Task: estimate the DFT (PBE) result for TiIr [Cmcm].
Answer: net spin moment 0.0 μB/atom

Q: What does r²SCAN+D4 give for ScOF [Pmmn]?
A: The formation enthalpy is -4.1 eV/atom.

Task: estimate the DFT (PBE) result for the O-bridged dimer structure F–Si(NH)–O–Si(O)–OCH$_3$.
Answer: strain and steric energy 1.20 eV per dimer and ionisation energy 4.61 eV

Task: estimate the r2SCAN meta-GGA result for Ba$_3$Gd$_2$Lu$_2$O$_9$ [R3].
Answer: net spin moment 0.0 μB/atom

Task: estimate the r²SCAN+rVV10 result for Al(CN)$_3$ [Fm-3m].
Answer: atomic volume 20 Å³ per atom

Q: What does r²SCAN+rVV10 give for Hf$_2$HgC [P6$_3$/mmc]?
A: The atomic volume is 17 Å³ per atom.

Q: What does DFT (PBEsol) give for a H$_\text{i}$ center in TiNbMoB$_6$ [P-6m2]?
A: The binding energy (BE) of one additional H atom is -1.93 eV, the relaxation volume of one H interstitial is 2.7 Å³ and the difference in total cell magnetic moment (with minus without one interstitial H atom) is 0.00 μ_B.

Q: What does PBEsol give for AlN: AlN with 2 B and 1 Si added, and 2 Al removed, in charge state +2, structure c9688a?
A: The relative energy (starting structure = 0) is -0.44 eV.